Compound; Space group; System; Functional; Result
Sc4Sb2PS; P2/m; neutral antimony-on-sulfur antisite, 32-atom supercell; DFT-LDA; average DOS within approximately ±0.4 eV of the Fermi level 0.332 states/eV per atom
Mo5B2P; I4/mcm; -; r2SCAN meta-GGA; "average DOS within approximately ±0.4 eV of the Fermi level 0.614 states/eV per atom; modulus of rigidity (Hill average) 132.7 GPa; VRH Young's modulus 345.5 GPa; C11 489.3 GPa; C12 178.9 GPa; C13 225.9 GPa"
barium platinum silicide Ba2Pt5Si; I4mm; -; DFT (PBEsol); average DOS within approximately ±0.4 eV of the Fermi level 0.368 states/eV per atom
zirconium niobium molybdenum nitride Zr3Nb2MoN6; P-6m2; neutral vacant nitrogen site (site 2 of 3), 48-atom supercell; HSE06 hybrid DFT; average DOS within approximately ±0.4 eV of the Fermi level 0.350 states/eV per atom
Nb2Rh9Zn; P4/mmm; -; DFT-LDA; average DOS within approximately ±0.4 eV of the Fermi level 0.880 states/eV per atom
manganese gold germanide MnAu14Ge; Amm2; -; vdW-DF-C09; "average DOS within approximately ±0.4 eV of the Fermi level 0.373 states/eV per atom; spin polarisation of the electronic states near the Fermi level -11.00 %; highest spin moment of any atom 4.112 μB"
Sc2V2GeSi; P4mm; arsenic atom occupying a germanium lattice site, substitution level 1/4; r2SCAN+D3(BJ)-ATM; "average DOS within approximately ±0.4 eV of the Fermi level 0.598 states/eV per atom; spin polarisation of the electronic states near the Fermi level 2.92 %; net μ_spin per cell 4.873 μB; highest spin moment of any atom 0.280 μB"
iridium oxide IrO3; R-3c; -; v2-sregTM; average DOS within approximately ±0.4 eV of the Fermi level 0.546 states/eV per atom